{"compound": "Au1 Rb1 S2", "space_group": "P4/mbm", "system": "(1 0 1) surface plane, film thickness 14.5 Å", "method": "PBEsol", "computed minimum vertical band gap [eV]": 1.105}
{"compound": "Li5NBr2", "space_group": "Immm", "system": "(010) surface, 6.0 Å film", "method": "HISS", "computed minimum vertical band gap [eV]": 3.417}